First-principles data

uncharged aqueous species [Ta(H₃SiO₄)(OH)₄(H₂O)], distorted octahedral, singlet, ligand bound by 1 O, protonated at O ×3; ligand, in any protonation state: silicate by B3LYP-D4/C-PCM with no outer waters => bond length from Ta to the ligand's O 1.986 Å, shortest bond length from Ta to hydroxide 1.916 Å, longest bond length from Ta to hydroxide 2.000 Å, bond length from Ta to water 2.329 Å
CH₃C(C)CH adsorbate on the Al/Ni-terminated NiAl(110) facet by optB88-vdW//rev-vdW-DF2 (remark: the same calculation in rev-vdW-DF2 missed its lab check) => formation energy (against CH4(g) and H2(g)) 4.78 eV
bare TiC(100) versus amorphous HfO₂ with 6.7 OH per nm², initial uptake of MoO2Cl2 after the inhibitor butanethiol (100 Pa; a layer with a one-molecule gap in each cell wherever it stays), precursor at 10 Pa by transition-state theory on optB88-vdW//r2SCAN+rVV10 (no better than guessing on published processes) (remark: r2SCAN+rVV10 missed its lab check on sticking probabilities; first steps on ideal surfaces, not a film's selectivity; one patch of a glass that a learned potential made; this approach missed its lab check on selectivity) => log10 of the uptake rate on TiC(100) over that on HfO2 (250 °C) 0.1
a-SiO₂ with OH coverage of 4.1 nm⁻², Si atom (in C4H10OSi; bonded to O and C, and to 2 O of the surface) of the adsorbed product of the step O-H* + O-Si(nPr)(OMe)2* → (O)2Si(nPr)(OMe)* + MeOH (earlier: Si(nPr)(OMe)3 binds at O-H and loses OMe as MeOH), coverage 0.69 per nm² by r2SCAN ΔSCF on r2SCAN+rVV10 geometries (remark: its lab check passed, but had no case like this; one small patch, and a learned potential made the glass; the surface is metastable, as it has a lower form; the product may have lower forms) => core-level Si 2p3/2 binding energy (from the vacuum level of the adsorbate-free surface, calibrated to one measured line) 108.14 eV, core-level Si 2p3/2 binding-energy shift (relative to the substrate's own line) -0.72 eV, initial-state part of the Si 2p3/2 shift (relative to the substrate's own line) -0.68 eV, final-state (screening) part of the Si 2p3/2 shift (relative to the substrate's own line) -0.04 eV
reaction Al(N(CH3)2)Cl2* → Al(N(CH3)2)Cl* + Cl* on Al-terminated θ-CuAl2(001) by rev-vdW-DF2 (remark: this method puts whole depositions too far uphill) => reaction energy (each species adsorbed separately) 0.02 eV
gaseous Al(acac)I2, acac: acetylacetonate by ωB97X-D3(BJ) => dipole moment 7.44 D
threefold-coordinated Ga atom with one dangling bond and three N neighbours, near the interface between SiO₂ and the polar faces of GaN, 0.7 Å into the GaN from interface 1, the Ga face, (0001), of GaN against SiO2 by r2SCAN meta-GGA (remark: one site in one model; the same calculation in HSE06 failed its lab check on Si and SiC) => transition level above valence band of GaN (+1/0) 2.31 eV
gas-phase reaction Co(Me-amd)3 → Co(Me-amd)2 + Me-amd, Me-amd: N,N'-dimethylacetamidinato by PBE0-D3(BJ) => Co-N distance to the leaving ligand in the reactant 1.931 Å, total Wiberg-Mayer bond order to the leaving ligand 0.85, Bader charge on the leaving ligand in the reactant -0.45 e, electronic dissociation energy to unrelaxed fragments 337 kJ/mol
the reaction CH2CHCHCO* → CHCHCHCO* + H* on Rh(211) by harmonic transition-state theory on r2SCAN+rVV10//rev-vdW-DF2 (remark: the same calculation in rev-vdW-DF2 missed its lab check on barriers; the slab's lower magnetic state isn't used) => log10 of the forward rate constant in s⁻¹ (200 °C) 8.6, log10 of the forward rate constant in s⁻¹ (300 °C) 9.4, log10 of the forward rate constant in s⁻¹ (400 °C) 9.9, log10 of the backward rate constant in s⁻¹ (300 °C, per site at unit coverages) 6.8, log10 of the reaction probability per collision from the gas (300 °C) 0.0
free-standing (011) slab of polar orthorhombic (Pca21) ZrO₂ with 8 cation layers, polar axis c, with 1 × (NH2⁻ added on the positive face and H⁺ added on the negative face) per 38 Å² cell by r2SCAN+rVV10 (remark: not checked against measurements) => surface energy (mean of both faces, relative to the crystal and free NH3 at 0 K) 1.48 J/m², energy relative to the bulk monoclinic (P21/c) phase and free NH3 at 0 K 472.1 meV per cation, energy of the crystal that it was cut from relative to the bulk monoclinic (P21/c) phase 34.8 meV per cation
a-In–Ga–Zn–O with cation ratio In:Ga:Zn = 10:1:1, Zn atom (bonded to 4 O at 1.94 to 2.15 Å), defect-free, quenched sample 2 by r2SCAN meta-GGA (remark: such values missed their lab check; a learned potential made the glass) => quadrupole coupling C_Q of ⁶⁷Zn 37.7 MHz, field-gradient asymmetry η 0.29
MoO₂I₂ + Si₂H₆ → MoH(O)₂I + SiH₃SiH₂I TS (ligand exchange, gas phase), singlet path by ωB97X-D3(BJ) => magnitude of the imaginary frequency 210 cm-1, Mo-Si distance (additional bond between the two reactants) 3.20 Å, Mo-Si Mayer bond order (additional bond between the two reactants) 0.21, total Hirshfeld charge on the first reactant's atoms -0.04 e
the gas-phase ion-pair formation e⁻ + W(vinyl)Cl5 → WCl5⁻ + C2H3⁺ + e⁻ by B2GP-PLYP-D3(BJ)//ωB97X-D3(BJ) (remark: not checked against measurements) => thermochemical threshold energy at 0 K 6.92 eV
amorphous In-Zn oxide (In:Zn = 1:5), Zn atom (neighbours O at 2.06, 2.07, 2.07, 2.11 and 2.23 Å; nearest metal Zn at 2.81 Å; 4.23 Å from the defect) at an O vacancy (charge +1; the missing O was bonded to 3 In; nearest metals In at 2.0 Å, In at 2.0 Å, In at 2.2 Å, Zn at 3.2 Å and Zn at 3.2 Å) by LAK on r2SCAN geometries (remark: not checked against measurements; a learned potential made the glass; it may ionize in a larger cell; the isotropic part lacks core polarization; this form is never the stable one in HSE06) => isotropic ⁶⁷Zn hyperfine coupling 7.8 MHz, principal ⁶⁷Zn hyperfine value (smallest in size) 7.1 MHz, principal ⁶⁷Zn hyperfine value (middle in size) 7.4 MHz, principal ⁶⁷Zn hyperfine value (largest in size) 9.0 MHz
β-Si₃N₄(0001) surface with 6.0 NH₂/nm² and 6.0 NH/nm², reaction N-ZrCl3* + NH3 → N-ZrCl2(NH2)* + HCl (co-reactant's ligand exchange; following N-H* + ZrCl4 → N-ZrCl3* + HCl; the grafted Zr is bonded to one N and three NH2 of the surface), 1.50 nm² cell by HSE06-D3(BJ)//r2SCAN+rVV10 (remark: not checked against measurements) => adsorption energy before reaction (negative if bound) -0.50 eV, reaction energy (from the separated reactants to the separated products) 1.38 eV, reaction energy (from the separated reactants to the separated products, at the best site found) 1.27 eV, reaction energy (from the separated reactants to the adsorbed products, before desorption) 0.89 eV, desorption energy of the gaseous product 0.49 eV
N in place of O at the 180° domain wall on (100) in polar orthorhombic (Pca21) Hf0.5Zr0.5O2, with the tetragonal pattern reversed and the polar layers in register, cations ordered in planes that alternate along c, charge -1, defect at (0.25, 0.25, 0.25) of the non-polar parent's cell, 4-fold O site, one defect per 51 Å² of wall by r2SCAN on r2SCAN+rVV10 geometries (remark: not checked against measurements; a lower state, in which the wall leaves or distant rows reverse, isn't counted; uncorrected for its images' field, which can attract the wall) => binding energy to the wall (positive if they attract) -0.023 eV
water interstitial (H2O or 2 OH) in amorphous In-Ga-Zn oxide of atomic ratio In:Ga:Zn = 2:1:3 by DD-PBE0 (remark: a learned potential made the glass; not checked against measurements, and a related check on crystals missed) => standard deviation over sites beside voids of the energy as two hydroxyls less that as the whole molecule 0.55 eV
neutral Cu atom interacting with a neutral I atom in vacuum, lowest electronic state found by scalar-relativistic r2SCAN => highest occupied orbital energy (1.3 Å apart) -6.85 eV, highest occupied orbital energy (1.4 Å apart) -6.55 eV, highest occupied orbital energy (1.5 Å apart) -6.34 eV, highest occupied orbital energy (1.6 Å apart) -6.19 eV, highest occupied orbital energy (1.8 Å apart) -5.99 eV, highest occupied orbital energy (2 Å apart) -5.90 eV
gaseous ZnFCl, name: chlorofluorozinc by binary-encounter-Bethe (BEB) theory on Hartree-Fock orbitals with an ωB97M-V threshold (remark: not checked against measurements) => electron-impact ionization rate coefficient (Maxwellian electrons, kT = 2 eV) 7.5e-17 m³/s, electron-impact ionization rate coefficient (Maxwellian electrons, kT = 3 eV) 8.2e-16 m³/s, electron-impact ionization rate coefficient (Maxwellian electrons, kT = 5 eV) 6.5e-15 m³/s, electron-impact ionization rate coefficient (Maxwellian electrons, kT = 10 eV) 3.9e-14 m³/s
fcc Ir(111) slab with one Cl adsorbate atom per surface supercell, 102 Å² surface cell by r2SCAN + Boltzmann transport (remark: this method missed its lab check) => diffuseness 1 - p of electron scattering (share of drift momentum lost, 0 if specular) 0.676, added resistivity times thickness per surface of a thick film 3.96 μΩ cm nm, diffuse-scattering cross-section per defect 17.4 Å², rise in resistivity times thickness over the clean surface's, scaled to one defect per nm² 1.02 μΩ cm nm
gas-phase reaction GeH3(iPr) → GeH4 + propene by CCSD(T)//PBE0-D3(BJ) (remark: not checked against measurements) => reaction enthalpy at 298 K 97.6 kJ/mol
the gas-phase ion-pair formation e⁻ + GeH2(C2H4) → GeH(C2H4)⁺ + H⁻ + e⁻ by r2SCAN-D4//ωB97X-D3(BJ) (remark: not checked against measurements) => thermochemical threshold energy at 0 K 9.23 eV
amorphous SiCN:H dielectric whose H atomic fraction is 39% (represented by Si₃₆N₂₂C₂₈H₅₄), reaction Si-H + CH3OH → Si-OCH3 + H2 of one molecule with one Si-H bond, at one 1.49 Å bond picked as typical, with the attacked Si bonded to 1 H, 2 N and 1 C, and the leaving H to 1 Si by r2SCAN on r2SCAN+rVV10 geometries (remark: not checked against measurements; the glass is a bond-switching model) => energy of the molecule beside the bond before it reacts (relative to the free gas and the empty glass) -0.22 eV
aqueous reaction SiF3(Si(SiH3)3) + H2O2 → SiF3(OSi(SiH3)3) + H2O, undissociated molecules at 1 mol/L in pure water, no explicit solvent by ωB97M-V/SMD//B3LYP-D4 (remark: checked against only a few measurements) => Gibbs energy of reaction at 25 °C -496.9 kJ/mol, electronic energy of reaction -511.3 kJ/mol
MgCl₂(101̄4) slab, reaction Mg(PMe3)* + 2 Cl* → Mg vacancy + MgCl2(PMe3)(g) at a top Mg atom (originally bonded to 5 Cl), 1.56 nm² cell by RPBE//r2SCAN+rVV10 (remark: not checked against measurements) => desorption energy of the etch product 1.54 eV
gaseous FeOCl2⁺, rearranged, cation of: dichlorooxoiron by ωB97M-V//ωB97X-D3(BJ) => ground-state spin multiplicity 6
CaAg₂Ge₂ (space group I4/mmm, No. 139) by r2SCAN with spin–orbit coupling (remark: not checked against measurements) => Fermi surface area summed over both spins 19.6 Å⁻², mean Fermi velocity 9.33 ×10⁵ m/s, density of states at the Fermi level 0.270 states/(eV atom)
an adatom of O on free-standing monolayer BiOCl by dielectric-dependent range-separated hybrid r2SCAN (remark: the same atoms are lower as another defect; such values missed their lab check) => transition level above valence band (0/-1) 2.26 eV, transition level below conduction band (0/-1) 2.67 eV, transition level relative to the vacuum level (0/-1) -6.55 eV, transition level above valence band (-1/-2) 3.10 eV, transition level below conduction band (-1/-2) 1.83 eV, transition level relative to the vacuum level (-1/-2) -5.71 eV
gas-phase silylation Rh(acac)(cod) + SiH4 → Rh(SiH3)(cod) + Hacac, Hacac: acetylacetone (enol), acac: acetylacetonate, cod: 1,5-cyclooctadiene by ωB97X-D3(BJ) => Rh-Si distance (new bond in the first product) 2.33 Å, Rh-Si Mayer bond order (new bond in the first product) 0.93, Hirshfeld charge on the Rh in the first product 0.24 e, H-O distance (new bond in the second product) 1.01 Å, H-O Mayer bond order (new bond in the second product) 0.86
titanium disilicide (TiSi₂) (space group Fddd, No. 70), Fe replacing Ti at a stacking fault with (001) fault plane, with a shift of 1/4[110], axes b < a < c by r2SCAN meta-GGA (remark: not checked against measurements) => segregation energy (on the site nearest the fault plane, negative if bound) -0.082 eV, segregation energy (on the lowest site near the fault, negative if bound) -0.106 eV
binding of C₆H₅O₇³⁻ to [Zn(H₂O)₆]²⁺ in water to give [Zn(C₆H₅O₇)(H₂O)₃]⁻ and 3 H₂O, ligand, in any protonation state: citrate by LC-ωPBE-D3(BJ)/SMD//B3LYP-D4 with no outer waters (remark: the same calculation in ωB97M-V/SMD missed its lab check; the method's mean absolute error on like measurements is 8.8 log units) => log10 of the binding constant at 25 °C 21.0
gas-phase reaction CH3CH(CH3)NCHCHNH → CH3CHCH2 + NHCHCHNH by RPBE//PBE0-D3(BJ) (remark: not checked against measurements) => reaction enthalpy at 298 K 63.9 kJ/mol